Task: estimate the r2SCAN result for Hf$_{4}$N$_{5}$ (I4/m).
Answer: r2SCAN-calculated ΔΔE_ads(H − Cl) 2.08 eV